Simulation summary

[optB86b-vdW] Rh₃Pb₂S₂ (No. 166), Cd incorporated on the Pb sublattice (Cd_{Pb}) (6-fold site), 1 out of 8: density of states within about 0.4 eV of the Fermi level = 0.421 states/eV per atom
[PBEsol] V₁₁Ir (No. 71), (001) facet, film thickness 12.5 Å: surface energy = 3.00 J/m2
[HSE06] Mg2Rh (I4/mcm), Ag substituting for Mg, 1 in 16: density of states within about 0.4 eV of the Fermi level = 0.272 states/eV per atom
[SevenNet-0 (machine-learned potential)] La₂ZnPtO₆ (No. 148), (11-20) facet, film thickness 5.7 Å: surface energy = 0.80 J/m2
[r2SCAN] NbSnPt₂S₈ (No. 12), neutral antisite Pt on the S sublattice (Pt_{S}) (site 2 of 4), supercell of 24 atoms (remark: doubtful: the average over energy may be far from the value at the Fermi level itself, and can even change the other way): density of states within about 0.4 eV of the Fermi level = 0.205 states/eV per atom
[PBEsol] KBaSb (No. 194), (11-20) facet, film thickness 8.9 Å: electron affinity = 2.61 eV
[PBEsol] MgZr₃Pd₁₂ (No. 123), neutral antisite Mg on the Pd sublattice (Mg_{Pd}) (site 3 of 5), supercell of 32 atoms: density of states within about 0.4 eV of the Fermi level = 0.203 states/eV per atom
[r²SCAN+rVV10] zircon-type YVO₄, Cr incorporated on the vanadium sublattice (Cr_{V}), 1 out of 8: substitution energy = 2.79 eV
[PET-MAD-S 1.6 (machine-learned potential)] hexagonal HfB₂, Ti incorporated on the Hf sublattice (Ti_{Hf}), 1 out of 8: substitution energy = -0.03 eV
[v2-sregTM] MgLa₂Y (No. 12), Sn incorporated on the Mg sublattice (Sn_{Mg}), 1 out of 8: density of states within about 0.4 eV of the Fermi level = 1.237 states/eV per atom
[rigid-ion Morse (force field)] rock-salt BaO (No. 225): bulk modulus = 57 GPa; vs lab value: bulk modulus = 73.97 GPa (rock salt, 296 K, adiabatic, Hill average of single-crystal constants, ultrasonic pulse)
[SevenNet-l3i5 (machine-learned potential)] BaAlSiF (No. 129): shear modulus (Hill average) = 18.57 GPa, Young's modulus (Hill average) = 49.49 GPa, elastic constant C11 = 79.78 GPa, elastic constant C12 = 35.70 GPa, elastic constant C13 = 38.70 GPa, elastic constant C33 = 61.03 GPa